Relaxed structures from a DFT study of interstitial O at the threading mixed (a+c) dislocation in GaN (P63mc)

They can include metastable forms and reference structures, such as a clean host or a free molecule. Learned potentials proposed many of the starting structures, and made any amorphous part.

The defect in the dipole's cell (Ga336N336O, charge -1, net moment 1 μB), relaxed in r2SCAN:
673
Lattice="19.2073 -19.3712 2.4399 18.9034 19.3712 -3.2153 0 0 10.3674" pbc="T T T"
N 21.726 9.208 -1.764
N 16.988 11.993 -1.822
N 23.362 11.985 -1.775
N 20.202 11.975 -1.728
N 15.671 14.86 -1.708
Ga 13.689 10.191 -1.553
N 18.829 14.759 -1.606
N 21.978 14.754 -1.606
Ga 28.049 7.437 -1.505
Ga 15.303 7.299 -1.376
Ga 26.462 10.153 -1.363
N 20.674 17.536 -1.389
N 17.511 17.582 -1.369
Ga 16.908 10.118 -1.252
Ga 15.375 12.971 -1.258
Ga 24.921 7.415 -1.2
Ga 23.315 10.149 -1.167
Ga 24.959 12.908 -1.169
Ga 26.623 4.705 -1.135
Ga 18.554 7.348 -1.134
Ga 21.765 7.381 -1.081
Ga 20.132 10.125 -1.13
Ga 18.611 12.892 -1.085
Ga 21.803 12.899 -1.062
Ga 20.332 4.611 -0.919
Ga 23.508 4.643 -0.948
Ga 17.287 15.699 -0.919
Ga 20.431 15.67 -0.894
Ga 28.585 2.07 -0.816
Ga 22.283 1.866 -0.654
Ga 25.437 1.915 -0.724
Ga 19.132 18.457 -0.661
Ga 35.348 0.97 -0.584
Ga 32.198 1.236 -0.591
Ga 19.127 1.825 -0.637
Ga 30.292 -0.549 -0.511
Ga 27.285 -0.786 -0.406
N 32.572 4.772 -0.36
N 7.086 4.633 -0.274
Ga 12.852 0.539 -0.127
Ga 34.171 3.769 -0.095
N 10.363 4.571 -0.108
N 8.857 7.375 -0.068
Ga 29.114 -3.459 -0.008
Ga 9.892 0.841 0.039
Ga 3.588 0.918 0.077
Ga 6.748 0.911 0.054
N 10.509 10.152 0.079
N 12.127 7.309 0.224
Ga 16.775 -3.802 0.309
Ga 5.454 3.693 0.275
Ga 8.664 3.664 0.338
N 29.561 4.787 0.268
N 13.734 4.399 0.415
N 27.988 7.461 0.435
N 13.766 10.113 0.42
Ga 7.21 6.462 0.453
Ga 11.935 3.576 0.563
Ga 10.432 6.412 0.641
N 15.346 7.262 0.598
N 26.418 10.175 0.581
N 12.205 -4.78 0.73
Ga 31.193 4.061 0.728
N 24.9 7.411 0.746
N 16.941 10.111 0.715
N 15.423 12.967 0.715
Ga 15.395 -6.594 0.832
Ga 31.313 -6.201 0.791
N 26.597 4.683 0.807
N 18.576 7.324 0.83
N 20.136 10.126 0.828
N 23.294 10.159 0.783
N 24.916 12.94 0.78
N 10.65 -7.447 0.891
N 17.127 4.498 0.924
Ga 29.613 6.591 0.888
N 21.768 7.369 0.872
Ga 12.089 9.199 0.86
N 18.616 12.911 0.876
N 21.781 12.923 0.892
N 20.358 4.578 1.041
N 23.518 4.621 1.003
Ga 13.681 6.288 1.024
N 17.273 15.73 1.042
Ga 13.846 -9.28 1.077
N 33.564 -1.61 1.089
N 28.64 2 1.135
Ga 28.028 9.262 1.066
Ga 13.754 11.964 1.1
N 20.402 15.707 1.061
N 7.566 -7.397 1.247
Ga 13.844 -4.065 1.188
N 25.468 1.884 1.233
Ga 15.3 9.147 1.202
Ga 12.281 -6.592 1.339
N 9.241 -4.675 1.277
N 32.24 1.326 1.346
N 16 1.64 1.345
N 19.153 1.78 1.322
N 22.312 1.834 1.303
Ga 26.509 6.522 1.313
Ga 24.892 9.239 1.349
N 19.098 18.499 1.292
N 31.875 -4.446 1.424
N 30.299 -0.544 1.413
N 35.385 1.052 1.372
Ga 28.199 3.826 1.398
Ga 16.961 6.391 1.408
Ga 18.528 9.191 1.42
Ga 16.969 11.969 1.387
Ga 10.699 -9.25 1.505
N 6.191 -4.616 1.513
Ga 33.462 -3.457 1.548
N 27.306 -0.812 1.538
Ga 23.377 6.474 1.518
Ga 21.732 9.216 1.467
Ga 20.19 11.964 1.499
Ga 23.364 11.981 1.459
Ga 15.628 14.788 1.55
N 11.209 -1.991 1.567
N 21.047 -0.964 1.636
N 24.194 -0.919 1.584
Ga 15.588 3.516 1.575
Ga 20.196 6.445 1.55
Ga 18.804 14.734 1.623
Ga 21.96 14.738 1.628
N 8.077 -1.854 1.696
N 14.755 -1.368 1.699
N 17.881 -1.056 1.71
Ga 18.803 3.65 1.736
Ga 25.131 3.734 1.667
Ga 9.176 -6.512 1.789
N 4.927 -1.835 1.783
Ga 35.204 -0.82 1.821
N 12.831 0.568 1.803
Ga 21.992 3.695 1.756
N 34.147 3.86 1.839
Ga 17.491 17.541 1.85
Ga 20.651 17.513 1.839
Ga 10.842 -3.828 1.856
N 22.959 -3.713 1.902
N 26.101 -3.672 1.902
N 29.173 -3.467 1.86
Ga 32.117 -0.612 1.921
N 19.834 -3.752 1.999
N 3.616 0.942 2.031
N 6.774 0.938 2.008
N 9.906 0.88 1.99
Ga 23.949 0.95 2.012
Ga 27.126 1.045 1.951
Ga 30.345 1.423 2.007
N 23.078 -14.731 2.135
N 24.787 -6.472 2.126
Ga 7.79 -3.713 2.149
Ga 17.657 0.832 2.093
Ga 20.789 0.909 2.058
N 19.909 -14.727 2.21
N 24.826 -11.979 2.249
N 23.258 -9.238 2.245
N 21.601 -6.496 2.165
N 16.752 -3.886 2.245
Ga 14.652 0.578 2.245
Ga 33.851 2.006 2.157
N 5.478 3.716 2.233
N 21.63 -11.989 2.273
N 26.476 -9.214 2.298
N 28.04 -6.42 2.253
Ga 4.671 -3.695 2.279
Ga 22.681 -1.842 2.345
Ga 25.838 -1.793 2.305
Ga 28.978 -1.663 2.255
N 8.694 3.697 2.301
N 16.787 -14.668 2.406
N 18.474 -11.979 2.441
N 20.085 -9.257 2.353
N 18.46 -6.546 2.362
Ga 19.531 -1.886 2.42
Ga 12.879 -1.399 2.406
Ga 9.719 -1.004 2.393
N 7.23 6.478 2.414
Ga 16.38 -2.039 2.526
Ga 3.382 -0.923 2.519
Ga 6.545 -0.931 2.469
N 11.967 3.597 2.52
N 31.075 3.764 2.543
Ga 19.627 -18.452 2.564
N 16.934 -9.266 2.621
Ga 24.589 -4.595 2.614
N 10.467 6.428 2.609
Ga 21.487 -15.687 2.744
Ga 21.447 -4.631 2.662
Ga 27.831 -4.497 2.657
Ga 11.569 1.703 2.718
Ga 5.23 1.85 2.729
Ga 8.398 1.819 2.735
N 15.338 -11.946 2.763
Ga 23.221 -7.381 2.815
Ga 26.431 -7.331 2.849
N 15.335 -6.567 2.771
N 31.387 -6.555 2.799
Ga 18.366 -4.691 2.845
Ga 2.067 1.848 2.761
N 29.55 6.532 2.826
N 12.122 9.195 2.838
Ga 18.346 -15.681 2.863
Ga 23.226 -12.912 2.857
Ga 21.692 -10.161 2.932
Ga 24.869 -10.131 2.898
Ga 20.076 -7.42 2.938
Ga 7.107 4.611 2.949
Ga 32.679 4.68 2.887
Ga 20.065 -12.925 2.952
Ga 28.075 -10.132 3.021
N 13.788 -9.249 3.017
N 13.724 -3.783 3.006
N 13.742 6.296 3.003
N 27.978 9.234 3.007
Ga 18.55 -10.173 3.12
Ga 29.666 -7.331 3.121
Ga 10.368 4.535 3.106
N 13.769 12.041 3.061
Ga 16.941 -12.896 3.192
N 12.209 -11.905 3.208
Ga 16.963 -7.45 3.232
Ga 8.847 7.372 3.152
N 15.325 9.162 3.177
N 12.218 -6.534 3.278
Ga 15.311 -4.73 3.327
Ga 31.648 -4.595 3.326
N 28.104 3.732 3.337
N 26.455 6.478 3.257
N 24.864 9.223 3.295
Ga 10.47 10.172 3.306
N 10.643 -9.216 3.446
N 16.987 6.376 3.375
Ga 12.085 7.305 3.432
N 18.544 9.188 3.382
N 21.727 9.207 3.42
N 16.992 11.986 3.357
N 23.361 11.985 3.409
Ga 15.414 -10.154 3.454
N 33.403 -3.477 3.486
N 15.54 3.52 3.518
Ga 29.703 4.734 3.514
N 20.188 6.422 3.507
N 23.345 6.442 3.468
N 20.202 11.974 3.456
N 15.623 14.821 3.516
Ga 13.834 -12.815 3.608
N 25.07 3.677 3.613
Ga 13.767 4.424 3.65
N 18.814 14.756 3.584
N 21.973 14.753 3.581
Ga 13.841 -7.455 3.674
N 9.117 -6.47 3.732
N 18.766 3.619 3.695
N 21.945 3.654 3.71
Ga 28.048 7.438 3.679
Ga 13.689 10.16 3.651
N 10.745 -3.743 3.791
N 35.179 -0.79 3.771
Ga 15.305 7.29 3.812
Ga 26.462 10.153 3.821
N 20.673 17.534 3.796
N 17.506 17.573 3.813
Ga 12.27 -10.119 3.877
N 32.129 -0.604 3.857
N 27.079 0.975 3.912
N 30.299 1.319 3.948
Ga 16.911 10.11 3.931
Ga 15.37 12.92 3.934
Ga 12.356 -4.735 3.976
N 17.611 0.789 4.043
N 20.739 0.861 4.011
N 23.893 0.898 3.968
Ga 26.625 4.702 4.049
Ga 24.922 7.413 3.984
Ga 23.315 10.149 4.018
Ga 24.959 12.907 4.016
Ga 10.717 -7.427 4.135
N 7.724 -3.662 4.094
N 33.855 2.08 4.107
Ga 17.085 4.555 4.138
Ga 18.556 7.345 4.051
Ga 21.766 7.38 4.103
Ga 20.133 10.123 4.056
Ga 18.608 12.886 4.101
Ga 21.803 12.898 4.123
N 4.623 -3.653 4.229
N 28.966 -1.768 4.227
N 14.616 0.548 4.177
Ga 23.512 4.64 4.236
N 22.636 -1.892 4.3
N 25.802 -1.845 4.263
Ga 33.545 -1.73 4.326
N 12.826 -1.326 4.34
Ga 20.335 4.609 4.265
Ga 17.275 15.696 4.28
Ga 20.424 15.669 4.293
N 19.482 -1.941 4.374
N 9.661 -0.951 4.352
N 6.489 -0.883 4.424
Ga 28.6 2.062 4.369
N 19.656 -18.416 4.519
Ga 7.593 -7.397 4.488
Ga 9.272 -4.699 4.522
N 16.378 -2.118 4.475
N 3.337 -0.88 4.473
Ga 19.132 1.823 4.548
Ga 22.292 1.862 4.53
Ga 25.452 1.904 4.462
Ga 19.129 18.454 4.523
N 21.402 -4.672 4.612
N 24.577 -4.632 4.571
N 27.824 -4.57 4.639
Ga 35.368 0.984 4.599
Ga 32.212 1.234 4.584
Ga 15.982 1.718 4.567
N 21.505 -15.662 4.697
Ga 30.331 -0.564 4.661
N 11.507 1.787 4.676
N 2.024 1.889 4.715
N 5.189 1.89 4.684
N 8.36 1.867 4.691
N 18.355 -15.639 4.811
N 23.232 -12.898 4.811
N 23.192 -7.4 4.77
N 26.413 -7.36 4.815
N 18.29 -4.749 4.789
Ga 6.185 -4.631 4.751
Ga 11.158 -2.076 4.802
Ga 24.197 -0.893 4.813
Ga 27.344 -0.825 4.773
N 32.576 4.776 4.824
N 20.058 -12.906 4.901
N 21.674 -10.16 4.883
N 24.868 -10.134 4.855
N 20.027 -7.44 4.885
Ga 8.047 -1.886 4.923
Ga 14.731 -1.284 4.938
Ga 17.869 -0.995 4.933
Ga 21.038 -0.927 4.863
N 7.09 4.638 4.911
N 28.092 -10.137 4.989
Ga 4.901 -1.856 5.013
N 16.912 -12.87 5.133
N 18.512 -10.172 5.064
N 29.653 -7.355 5.085
N 31.15 -4.497 5.143
Ga 22.969 -3.681 5.131
Ga 26.157 -3.642 5.112
Ga 12.853 0.54 5.057
Ga 34.174 3.773 5.088
N 10.365 4.577 5.077
N 8.864 7.391 5.119
N 16.892 -7.48 5.174
Ga 19.836 -3.713 5.233
Ga 29.421 -3.593 5.218
Ga 9.894 0.842 5.223
Ga 6.752 0.912 5.238
Ga 18.118 -17.498 5.28
N 15.192 -4.821 5.263
Ga 3.593 0.92 5.261
N 10.52 10.199 5.278
Ga 19.964 -14.757 5.445
Ga 23.115 -14.754 5.365
N 15.358 -10.169 5.395
Ga 21.607 -6.468 5.397
Ga 24.778 -6.44 5.353
N 12.127 7.325 5.407
N 13.769 -12.848 5.547
Ga 21.663 -11.995 5.506
Ga 24.839 -11.981 5.475
Ga 23.268 -9.221 5.475
Ga 26.465 -9.198 5.517
Ga 27.994 -6.392 5.47
Ga 16.78 -3.802 5.493
Ga 5.457 3.696 5.459
Ga 8.667 3.667 5.523
N 29.559 4.788 5.452
Ga 16.863 -14.715 5.646
Ga 20.115 -9.246 5.59
N 13.765 -7.49 5.614
Ga 18.486 -6.516 5.603
N 13.735 4.407 5.6
Ga 7.215 6.47 5.639
N 27.987 7.462 5.619
N 13.729 10.189 5.621
Ga 18.528 -11.994 5.68
Ga 11.937 3.581 5.748
N 12.207 -10.146 5.816
Ga 31.246 -6.357 5.789
Ga 10.435 6.42 5.826
N 15.336 7.287 5.784
N 26.416 10.176 5.765
Ga 16.984 -9.274 5.862
N 12.206 -4.78 5.914
Ga 31.194 4.069 5.907
N 24.899 7.411 5.93
N 16.933 10.123 5.896
N 15.398 12.971 5.897
Ga 15.405 -11.98 6.005
Ga 15.396 -6.594 6.016
N 26.598 4.682 5.991
N 18.573 7.33 6.013
N 20.13 10.13 6.012
N 23.292 10.16 5.967
N 24.912 12.941 5.964
N 10.65 -7.447 6.074
N 17.125 4.506 6.108
Ga 29.612 6.592 6.072
N 21.766 7.37 6.057
Ga 12.084 9.218 6.053
N 18.597 12.915 6.06
N 21.773 12.924 6.076
N 20.359 4.58 6.225
N 23.521 4.619 6.187
Ga 13.679 6.298 6.209
N 17.183 15.729 6.225
N 20.368 15.705 6.245
Ga 13.847 -9.279 6.261
N 33.556 -1.619 6.287
N 28.647 1.996 6.321
Ga 28.027 9.263 6.25
Ga 13.678 12.095 6.257
N 7.566 -7.397 6.43
Ga 13.846 -4.066 6.371
N 25.479 1.874 6.418
Ga 15.28 9.186 6.386
Ga 12.277 -11.944 6.451
Ga 12.281 -6.592 6.523
N 9.24 -4.674 6.461
N 32.245 1.324 6.528
N 16.001 1.643 6.528
N 19.155 1.782 6.506
N 22.316 1.834 6.486
Ga 26.509 6.522 6.496
Ga 24.89 9.24 6.533
N 19.075 18.493 6.475
N 30.314 -0.553 6.59
N 35.386 1.044 6.56
Ga 28.199 3.823 6.581
Ga 16.955 6.403 6.591
Ga 18.52 9.197 6.604
Ga 16.949 11.979 6.58
Ga 23.359 11.984 6.643
Ga 10.699 -9.25 6.689
N 6.189 -4.616 6.698
Ga 33.442 -3.461 6.683
N 27.34 -0.849 6.721
Ga 20.193 6.448 6.734
Ga 23.376 6.473 6.701
Ga 21.729 9.218 6.651
Ga 20.179 11.97 6.683
Ga 15.485 14.79 6.705
N 11.209 -1.991 6.751
N 21.054 -0.963 6.819
N 24.209 -0.922 6.767
Ga 15.588 3.52 6.758
Ga 25.135 3.729 6.849
Ga 18.751 14.74 6.806
Ga 21.94 14.741 6.81
N 8.077 -1.855 6.88
N 14.757 -1.366 6.883
N 17.885 -1.055 6.894
Ga 18.802 3.654 6.919
Ga 21.992 3.696 6.939
Ga 9.176 -6.512 6.973
Ga 10.842 -3.828 7.04
N 4.926 -1.836 6.968
Ga 35.209 -0.825 7.012
N 12.832 0.569 6.986
N 34.148 3.858 7.023
Ga 17.461 17.535 7.04
Ga 20.635 17.512 7.022
N 22.985 -3.711 7.083
N 26.168 -3.669 7.069
Ga 32.122 -0.594 7.11
Ga 27.138 1.028 7.127
N 18.077 -17.45 7.234
N 19.845 -3.75 7.182
N 29.41 -3.557 7.182
N 3.616 0.941 7.215
N 6.774 0.938 7.192
N 9.907 0.881 7.174
Ga 20.791 0.91 7.241
Ga 23.952 0.948 7.195
Ga 30.351 1.434 7.193
N 23.081 -14.728 7.319
N 21.606 -6.494 7.349
N 24.797 -6.468 7.311
Ga 7.789 -3.713 7.333
Ga 17.658 0.833 7.276
Ga 33.853 2.006 7.341
N 19.914 -14.723 7.394
N 24.829 -11.975 7.433
N 23.262 -9.234 7.429
N 28.039 -6.415 7.437
N 16.757 -3.885 7.428
Ga 29.007 -1.665 7.429
Ga 14.653 0.58 7.428
N 5.48 3.717 7.417
N 21.633 -11.986 7.457
N 20.088 -9.255 7.537
N 26.48 -9.208 7.479
N 18.463 -6.544 7.546
Ga 4.668 -3.695 7.464
Ga 22.688 -1.841 7.527
Ga 25.845 -1.794 7.49
N 8.696 3.699 7.485
N 16.79 -14.665 7.59
N 18.477 -11.976 7.624
Ga 19.535 -1.885 7.603
Ga 12.88 -1.398 7.589
Ga 9.719 -1.003 7.577
N 7.235 6.484 7.598
Ga 19.637 -18.448 7.747
Ga 16.382 -2.038 7.709
Ga 3.381 -0.924 7.704
Ga 6.544 -0.931 7.653
N 11.968 3.599 7.705
N 31.074 3.759 7.721
N 16.935 -9.264 7.804
N 31.339 -6.326 7.753
Ga 21.461 -4.628 7.843
Ga 24.618 -4.589 7.79
N 10.471 6.434 7.792
Ga 21.49 -15.684 7.928
N 15.339 -11.944 7.947
Ga 27.824 -4.515 7.854
Ga 11.57 1.704 7.902
Ga 2.067 1.846 7.945
Ga 8.398 1.82 7.919
Ga 5.231 1.85 7.913
Ga 18.352 -15.675 8.047
Ga 23.228 -12.909 8.041
Ga 23.226 -7.376 8.001
Ga 26.434 -7.33 8.045
N 15.337 -6.566 7.954
Ga 18.372 -4.689 8.028
N 29.55 6.531 8.01
N 12.127 9.205 8.024
Ga 20.068 -12.922 8.136
Ga 21.695 -10.158 8.116
Ga 24.873 -10.127 8.082
Ga 20.08 -7.417 8.122
Ga 31.075 -4.401 8.125
Ga 7.109 4.615 8.132
Ga 32.678 4.677 8.071
Ga 28.083 -10.11 8.211
N 13.789 -9.248 8.2
N 13.726 -3.782 8.188
N 13.742 6.301 8.187
N 27.978 9.234 8.191
N 13.743 12.099 8.233
Ga 18.551 -10.17 8.304
Ga 29.691 -7.253 8.298
Ga 10.368 4.539 8.289
Ga 8.854 7.385 8.334
Ga 16.942 -12.894 8.375
N 12.208 -11.904 8.392
Ga 16.965 -7.448 8.416
N 26.454 6.48 8.44
N 15.323 9.177 8.354
N 12.218 -6.533 8.462
Ga 15.314 -4.728 8.51
N 28.101 3.736 8.519
N 24.864 9.224 8.479
Ga 10.491 10.217 8.479
Ga 15.415 -10.152 8.638
N 10.642 -9.215 8.63
N 33.101 -3.566 8.552
N 16.985 6.381 8.556
Ga 12.086 7.313 8.617
N 18.541 9.192 8.565
N 15.539 3.523 8.7
Ga 29.704 4.732 8.698
N 20.186 6.424 8.69
N 23.343 6.444 8.651
Ga 13.836 -12.812 8.792
N 25.066 3.683 8.794
Ga 13.766 4.426 8.832
Ga 13.842 -7.454 8.858
N 9.115 -6.469 8.916
N 18.763 3.622 8.878
N 21.941 3.656 8.893
N 10.744 -3.743 8.975
N 35.129 -0.824 8.956
N 32.087 -0.6 9.044
Ga 12.27 -10.118 9.06
N 23.881 0.903 9.15
N 27.057 0.991 9.084
N 30.285 1.328 9.132
Ga 12.356 -4.734 9.16
N 17.607 0.79 9.225
N 20.732 0.862 9.194
Ga 10.716 -7.426 9.319
N 7.719 -3.662 9.278
N 33.843 2.074 9.289
Ga 17.082 4.558 9.32
N 4.61 -3.654 9.414
N 25.763 -1.838 9.443
N 28.89 -1.701 9.372
N 14.614 0.549 9.361
N 22.616 -1.891 9.48
Ga 33.466 -1.757 9.501
N 12.824 -1.326 9.524
N 9.658 -0.952 9.536
N 19.473 -1.941 9.557
N 6.484 -0.885 9.607
N 19.656 -18.42 9.703
Ga 7.59 -7.396 9.672
Ga 9.269 -4.699 9.705
N 24.516 -4.639 9.741
N 16.374 -2.119 9.658
N 3.326 -0.883 9.657
N 21.38 -4.677 9.792
N 27.641 -4.577 9.782
O 30.482 -4.538 9.806
Ga 15.979 1.72 9.75
N 21.506 -15.664 9.881
Ga 6.178 -4.63 9.934
N 11.505 1.785 9.859
N 2.016 1.885 9.898
N 5.185 1.888 9.867
N 8.357 1.865 9.875
N 18.355 -15.641 9.996
N 23.234 -12.898 9.995
N 24.871 -10.133 10.039
N 23.19 -7.403 9.954
N 26.42 -7.361 10.006
N 18.281 -4.752 9.971
Ga 11.156 -2.077 9.985
Ga 21.025 -0.925 10.047
Ga 24.17 -0.885 9.999
N 20.058 -12.908 10.084
N 21.673 -10.162 10.066
N 20.025 -7.443 10.068
Ga 8.044 -1.887 10.107
Ga 14.728 -1.284 10.12
Ga 17.864 -0.994 10.116
N 18.512 -10.173 10.248
N 28.106 -10.115 10.174
Ga 4.894 -1.856 10.196
N 16.912 -12.871 10.317
N 29.732 -7.273 10.281
Ga 22.935 -3.681 10.315
Ga 26.058 -3.637 10.316
N 16.891 -7.482 10.358
N 15.188 -4.822 10.446
Ga 19.823 -3.713 10.416
Ga 18.119 -17.5 10.465
Ga 23.116 -14.754 10.549
Ga 24.777 -6.438 10.535
Ga 19.964 -14.758 10.629
N 15.357 -10.17 10.578
Ga 21.604 -6.469 10.58
Ga 28.009 -6.36 10.647
N 13.769 -12.85 10.731
Ga 21.663 -11.996 10.69
Ga 24.84 -11.98 10.659
Ga 23.269 -9.223 10.658
Ga 26.468 -9.194 10.704
Ga 16.863 -14.716 10.83
Ga 20.114 -9.247 10.774
N 13.764 -7.49 10.797
Ga 18.484 -6.517 10.786
Ga 18.528 -11.995 10.864
N 12.207 -10.147 10.999
Ga 16.983 -9.276 11.046
Ga 15.405 -11.981 11.189
Ga 12.277 -11.944 11.635
N 18.063 -17.462 12.417
